r2SCAN+U predicts that orthorhombic calcium magnesium vanadium fluoride (CaMg₂VF₈) (space group Cmmm, No. 65) has an average on-site plus induced spin moment μs per V of 3 μ_B.
DFT-r2SCAN predicts that Ba2CaNbO6 (space group Fm-3m) has an average on-site plus induced spin moment μs per O of 0.17 μ_B.
DFT-r2SCAN gives tetragonal ScTaSn intermetallic (space group P4/nmm, No. 129) an average on-site plus induced spin moment μs per Sc of 0.40 μ_B.
r2SCAN+U gives tetragonal europium dicarbide (space group I4/mmm, No. 139) an average on-site plus induced spin moment μs per Eu of 6.99 μ_B.
DFT-r2SCAN gives VPdPt (space group Imm2) (remark: With all its spins parallel, the crystal lies 73 meV per spin above this order in r2SCAN, which is far less than in the model. So its spins don't follow the model, and none of these values can be relied on) an average on-site plus induced spin moment μs per V of 1.25 μ_B.
DFT-r2SCAN gives tetragonal CaRuIrGa₂ intermetallic (space group P4/nmm, No. 129) an average on-site plus induced spin moment μs per Ru of 0.92 μ_B.
DFT-r2SCAN predicts that monoclinic cobalt iridium telluride (CoIr₂Te₆) (space group C2/m, No. 12) has an average on-site plus induced spin moment μs per Co of 0.60 μ_B.
DFT-r2SCAN predicts that monoclinic cesium potassium copper bromide (Cs₂KCu₂Br₆) (space group C2/m, No. 12) has an average on-site plus induced spin moment μs per Cu of 0.50 μ_B.